Computed values

With r2SCAN+rVV10, we obtain for antipolar orthorhombic (Pbca) ZrO2 with Y on 6.25% of the cation sites and compensating vacancies on 1.56% of the O sites (clamped to the polar phase's (111) plane at -1% biaxial strain, in its own lowest orientation, one quasi-random Zr30Y2O63 cell) an effective coordination of Y atoms of 6.4, an average first-shell bond length of Y of 2.249 Å, an effective coordination of Zr atoms of 6.7, an average first-shell bond length of Zr of 2.141 Å, an effective coordination of O atoms of 3.4 and an average first-shell bond length of O of 2.144 Å.

With harmonic transition-state theory on RPBE//rev-vdW-DF2, we obtain for CCCHCO* → CHCO* + C2* on Mo(110) a log10(k1/s⁻¹), forward step, T = 200 °C of 5.7, a log10(k1/s⁻¹), forward step, T = 300 °C of 7.0, a log10(k1/s⁻¹), forward step, T = 400 °C of 7.9 and a lg(k_rev/s⁻¹) at 300 °C, site-normalised, unit coverages of 0.1.

With r2SCAN+rVV10, we obtain for the band of the rock of CH3 bonded to C (mixed with the C-C stretch of CH3 bonded to C; N-C stretch of CH2 bonded to C and N; the 3rd highest in wavenumber of 4 such; 3 modes per cell) at the reacting site after the step Hf(NEtMe)4 → Hf(NEtMe)3* + NEtMe* on bare α-quartz SiO2(0001), closed by siloxane bridges (cell area 1.4 nm²) (remark: such values missed their lab check in r2SCAN+rVV10; the product may have lower forms) a harmonic wavenumber of the lowest mode in the band of 882 cm-1 and a harmonic frequency ω of the band's highest-frequency mode of 893 cm-1.

With DFT (PBEsol), we obtain for polar o-phase ZrO2 (Pca2_1) doped with La on 6.25% of cation sites, with 1.56% of the O sites vacant for charge compensation and a further 1.56% vacant uncompensated (σ = 0, single SQS configuration, Zr30La2O62) (remark: not checked against measurements; the gap is narrow, which makes responses unsure) a direction-averaged clamped-strain static permittivity of 29.5, a ⟨ε∞⟩ of 6.68, a long-axis (a) static dielectric constant, strain-clamped of 24.7, a constant-strain static dielectric constant, b-axis component of 31.9 and an εc at fixed strain (static, polar axis) of 31.9.

Calculations on an N atom (in H7NSi3; bonded to 3 Si, and to Al of the surface) of reacted trisilylamine (split into H7NSi3 (on Al and Ni) and 2 × H (on Ni)) on clean NiAl(110) surface (surface concentration Γ = 1.08 nm⁻²) with RPBE ΔSCF on r2SCAN+rVV10 geometries (remark: not checked against measurements; other products may be lower) yield a ΔEB(N 1s) relative to N bound to 3 Si in SiH3(NSi2H6)(g), with the adsorbate-free work function φ added to the Fermi-referenced EB of -1.45 eV.

Calculations on dissociative electron attachment to gas-phase NbFCl2 yielding F⁻ and NbCl2 with r2SCAN-D4//ωB97X-D3(BJ) (remark: not checked against measurements) yield a thermochemical reaction threshold ΔE(0 K) of 2.60 eV.

Calculations on Al3Lu (Pm-3m) (0.2 at% Lu above stoichiometry) with RPBE + transition-state theory with r2SCAN vibrations (remark: the same calculation in r2SCAN missed its lab check on diffusion in compounds; a lower path may exist) yield an activation energy for net-transport (not tracer) diffusion of Lu at 300 °C of 1.45 eV, a log10 D_Lu (cm²/s) at 100 °C, net transport, not tracer of -23.5, a log10 D_Lu (cm²/s) at 300 °C, net transport, not tracer of -16.7 and a log10 D_Lu (cm²/s) at 400 °C, net transport, not tracer of -14.8.

Calculations on a free-standing (001) film of 6 cation layers cut from tetragonal (P42/nmc) Hf0.5Zr0.5O2 (indexed on a 3.6 × 3.6 × 5.2 Å cell, Hf and Zr in alternate planes, 2×1 cell, bare) with r2SCAN+rVV10 (remark: not checked against measurements; it may have no barrier to the lower form; only metastable; the k-mesh can miss a band edge) yield a bulk-referenced electron affinity (average of the two surfaces) of 3.41 eV.

With LAK with a full core hole on r2SCAN geometries, we obtain for the O atom (of those within 4 Å) whose 1s level changes most at an O vacancy (charge 0) in In2O3 in the amorphous phase (remark: such values missed their lab check; a learned potential made the glass; most sites may ionize in a larger cell; some sites aren't minima in HSE06; some sites include a lasting rearrangement of the glass) an O K-edge XAS center-of-mass shift vs. the same atom with no defect (avg. of 12 sites) of 0.00 eV, a defect-induced shift of the O K-edge XAS centroid for the same atom (lowest of 12 sites) of -0.37 eV, a highest value over 12 sites of the oxygen K-edge X-ray absorption centroid shift, referenced to the same atom without the defect of 0.48 eV, a 1σ spread in the O K-edge centroid shift across 12 sites of 0.23 eV, a shift of the centroid of the O K-edge absorption (relative to the same atom without the defect, mean over the 5 sites where it's bonded to 3 In) of -0.04 eV and a shift of the centroid of the O K-edge absorption (relative to the same atom without the defect, mean over the 7 sites where it's bonded to 4 In) of 0.03 eV.

Calculations on the D022 Al3Ti(112) / 7.3 Cl atoms per nm² / D022 Al3Ti(112) junction (from bottom to top, no twist between close-packed directions, aligned leads) with r2SCAN meta-GGA (remark: an idealized interface) yield a q_Bader(Cl), interlayer average of -0.76 e, a minimum Cl-Al distance of 2.73 Å and a minimum Cl-Ti distance of 2.34 Å.

With RPBE on r2SCAN geometries, we obtain for vacancy-mediated Co diffusion in ditantalum nitride (P-31m) (Ta sublattice, paired with V_Ta, rich limits at the elemental references or the onset of spontaneous vacancy formation, other compounds not considered) (remark: the same calculation in r2SCAN missed its lab check; a lower path may be missing; diffusion in real samples may be far faster) a diffusion activation energy at the equilibrium vacancy concentration under Ta-rich conditions of 4.85 eV and a diffusion activation energy at the equilibrium vacancy concentration under N-rich conditions of 3.68 eV.

With PBE0-D3(BJ), we obtain for the gas-phase reaction CH3N(CH3)CHCH2 → CH3NCHCH2 + CH3 an enthalpy change for the reaction at 298 K of 280.6 kJ mol⁻¹ and a ΔrS at 298 K, 1 bar of 164 J/(mol K).

With r2SCAN meta-GGA, we obtain for amorphous indium gallium zinc oxide (In:Ga:Zn = 1:3:6 in atomic ratio) with interstitial hydrogen (remark: a learned potential made the glass; the activation energy is too high, to judge by measurements) a sample-to-sample standard deviation of the long-range migration barrier out of the deepest site, charge state +1 of 0.10 eV.

With DFT-LDA, we obtain for Si-doped m-ZrO2 (space group P21/c), 6.25 cat.% Si, with uncompensated O vacancies at 1.56% of O sites (σ = 0, single SQS configuration, Zr30Si2O63) (remark: not checked against measurements) a direction-averaged clamped-strain static permittivity of 19.8, a ⟨ε∞⟩ of 5.31, a smallest eigenvalue of the static εr tensor at zero strain change of 17.2, a middle principal static relative permittivity at fixed strain of 20.2 and a highest principal component of the static clamped-strain permittivity of 22.0.

With PBEsol on r2SCAN geometries, we obtain for Si on Ga's site at the I2 stacking fault on (0001) in gallium nitride (P6_3mc) (defect charge of +1) (remark: not checked against measurements) a dopant segregation energy at the site closest to the fault plane, taken from the side of the polar fault with the lower dopant energy, negative values meaning segregation is favored of 0.090 eV and a dopant segregation energy at the most favorable site near the fault, taken from the side of the polar fault with the lower dopant energy, negative values meaning segregation is favored of 0.006 eV.

With transition-state theory on r2SCAN+rVV10, we obtain for MoCl5 adsorbed on a full inhibitor layer of dichlorodimethylsilane (bound by SiMe2Cl2 → SiC2H6* + 2 Cl*; 2.0 per nm²), less one molecule per cell, on bare W(110) (1.48 nm² cell) (remark: not checked against measurements; the inhibitors move aside, over an unknown barrier; with estimated vibrations) an activation energy for molecular desorption from the Arrhenius equation at 400 °C of 6.56 eV, a log10 of the pre-exponential factor for molecular desorption in s⁻¹ at 400 °C of 18.7, a log10 of the molecular desorption rate constant in s⁻¹ at 250 °C of -44.6, a log10 of the molecular desorption rate constant in s⁻¹ at 400 °C of -30.5 and a log10 of the molecular desorption rate constant in s⁻¹ at 550 °C of -21.5.

Calculations on the gas-phase ligand exchange Pt(MeCp)(CH3)3 + SiH3N(CH3)2 → Pt(N(CH3)2)(MeCp)(CH3)2 + SiH3CH3 with PBE0-D3(BJ)//ωB97X-D3(BJ) (remark: not checked against measurements) yield an activation enthalpy at 298 K relative to the separated reactants on the singlet surface of 166.3 kJ mol⁻¹.

With PW6B95-D3(BJ)//ωB97X-D3(BJ), we obtain for the reaction of Ga(CH3)3 with SiHCl3 to form Ga(SiCl3)(CH3)2 and CH4 in the gas phase (remark: not checked against measurements) an activation enthalpy at 298 K relative to the separated reactants on the singlet surface of 122.3 kJ mol⁻¹.

Calculations on the reaction SiMe2(NMe2)2 → C6H17N2Si* + H* (by C-H scission, on the surface's metal atoms; SiMe2(NMe2)2 = bis(dimethylamino)dimethylsilane) on clean TiN(100) surface (1.16 nm² supercell) with optB88-vdW//r2SCAN+rVV10 (remark: not checked against measurements) yield a ΔE, separated reactants → adsorbed products of -1.05 eV.

Calculations on C occupying Si sites at the coincidence-lattice interface of B20-structured CoSi(001) against N-terminated TiN(111) (area per solute 1.15 nm², supercell with 6:15 surface cells, rotation angle 0°, in-plane strains in TiN of 1.5% and -2.4%) with r2SCAN meta-GGA (remark: not checked against measurements; an idealized interface, with no sites tried inside the TiN; may not be fully relaxed; the host has moments that may be an artifact; the interface was relaxed in a higher electronic state; the solute relaxes over 1 Å off that site) yield an E_seg,min (from a substitutional site in bulk CoSi, negative if bound) of -2.10 eV.

With r2SCAN+rVV10, we obtain for the etch step (*Ge)2GeF2 + HF(g) + NH3(g) → (*Ge)GeF3 + *GeH + NH3(g) (HF breaking the Ge-Ge back bond, with NH3 as the proton's relay; once the site has reacted with 1 HF) on Ge(111) with a monolayer of H (one on each outermost Ge atom) (1.25 nm² surface cell) (remark: its k-points omit Γ, so the gap may be too wide) a slab HOMO energy vs. vacuum before the reaction step of -5.20 eV, a LUMO level of the slab before the etch step (E_vac = 0) of -3.65 eV, a top of the slab's occupied states relative to vacuum at the end of the step, with any evolved gas removed of -5.45 eV and an E_LUMO of the reacted slab (E_vac = 0, any gas product removed) of -3.98 eV.

Calculations on PF3-covered Rh(211) (surface cell area 1.07 nm²) with rev-vdW-DF2 yield an integral adsorption energy per adsorbate at 0.9 nm⁻² (negative if bound) of -1.85 eV, an integral adsorption energy per adsorbate at 1.9 nm⁻² (negative if bound) of -1.86 eV, an integral adsorption energy per adsorbate at 2.8 nm⁻² (negative if bound) of -1.86 eV, an integral adsorption energy per adsorbate at 3.7 nm⁻² (negative if bound) of -1.84 eV, an integral adsorption energy per adsorbate at 4.7 nm⁻² (negative if bound) of -1.78 eV and an integral adsorption energy per adsorbate at 5.6 nm⁻² (negative if bound) of -1.66 eV.

With DFT (PBEsol), we obtain for Rh/Cu(100), single adatom at a close-packed step (remark: the same calculation in r2SCAN+rVV10 missed its lab check on metal adatoms; the adatom is metastable, as it's lower once it enters or rearranges the surface) an E_ads(step foot) relative to the gas-phase atom (negative = exothermic) of -5.474 eV.

Calculations on wurtzite GaN with Be on 12.5% of the cation sites and compensating vacancies on 4.17% of the N sites (stress-free, one quasi-random Ga42Be6N46 cell, uniform polarization reversal through the layered hexagonal structure) with r2SCAN meta-GGA (remark: the same calculation in r2SCAN+rVV10 missed its lab check; real films switch at far lower fields) yield an intrinsic Ec from the steepest slope of the path (forward) of 41.9 MV/cm and an intrinsic coercive field from the maximum slope of the switching path, backward of 37.7 MV/cm.

Calculations on a free-standing TiO2(001) thin film (rutile, P42/mnm, 10 cation layers) (2 by 2 cell, each surface having taken up 12 H2O for every 84 Å²) with r2SCAN+rVV10 (remark: not checked against measurements; some molecules are loosely bound and turn easily; sensitive to the arrangement of H) yield a mean Bader charge of H2O bound to no cations (at the face with the lower vacuum level) of 0.01 e, an average bond length d of H2O with 1 cation neighbor on the lower-vacuum-level side of 2.20 Å and an average Bader charge q(H2O) at sites with 1 nearest-neighbour cation on the face of lower vacuum level of 0.01 e.

Calculations on the aqueous cleavage of the Ge-Si bond of Ge(OH)3-SiH3 (a cluster model of SiGe) by OH⁻ (3 further explicit waters, etchant at 1 mol/L, associative path) with B3LYP-D4/C-PCM (remark: this method missed its lab check; ωB97M-V's barriers for Ge and SiGe are far above those from measured etch rates) yield a Gibbs energy change at 25 °C on going from the structure at the foot of the ωB97M-V barrier to the one at its top of 93.1 kJ mol⁻¹.

With DFT (PBEsol), we obtain for YPd3S4 (Pm-3n) (r2SCAN-relaxed structure) a Sharvin conductance per unit area through the (001) plane of 0.264 ×10¹⁵ S/m², a Sharvin conductance per unit area through the (110) plane of 0.289 ×10¹⁵ S/m² and a Sharvin conductance per unit area through the (111) plane of 0.304 ×10¹⁵ S/m².

With RPBE on r2SCAN geometries, we obtain for vanadium nitride (P-6m2) a formation energy from the elements of -1.0 eV/atom. In experiments on VN (B1, Fm-3m), the formation enthalpy is -217.3 kJ/mol.

Calculations on RuCl2(CO) on O-precovered Ru(0001) (9.8 O/nm²) (surface cell area 1.02 nm²) with optB88-vdW//rev-vdW-DF2 (remark: the same calculation in rev-vdW-DF2 missed its lab check on clean surfaces; the layer rearranges into a higher form than its reference, and a lower one may exist) yield a formation energy (reference states: Ru(s), CH4(g), H2O(g), HCl(g), H2(g)) of 0.80 eV.

Calculations on the reaction Hf* + 4 F* + 4 Al(CH3)3(g) → Hf vacancy + Hf(CH3)4(g) + 4 AlF(CH3)2(g) at a top Hf atom (originally bonded to 6 F) on amorphous HfOF2 (1.39 nm² cell) with RPBE//r2SCAN+rVV10 (remark: r2SCAN+rVV10 missed its lab check on which materials etch; one site of one small amorphous model) yield an overall reaction energy per atom removed of 2.08 eV.

Calculations on Si–O bond cleavage in SiF3-OSi(OH)3 (SiO2 cluster model) by OH⁻ and N(CH3)4⁺ in aqueous solution (microsolvated by 3 additional H2O, c(preassociated etchant) = 1 mol/L, associative path) with r2SCAN-D4/SMD//B3LYP-D4 (remark: this method missed its lab check) yield a ΔG(INT3, adduct) vs. separated reactants at 25 °C of -40.7 kJ mol⁻¹ and a free energy of the product complex with respect to the isolated reactants at 25 °C of -87.9 kJ mol⁻¹.

Calculations on atomic Cl adsorbed on fluorinated β-Ga2O3(010), with 2.9 terminal F and 8.7 bridging F per nm² (at an adsorbate coverage of 0.73 per square nanometre) with ωB97M-V//r2SCAN+rVV10 (remark: not checked against measurements; the surface is metastable, as it has a lower form) yield an electronic adsorption energy ΔE_ads, exothermic negative of -0.64 eV and an adsorption energy referenced to half a gas-phase Cl2 molecule of 0.61 eV.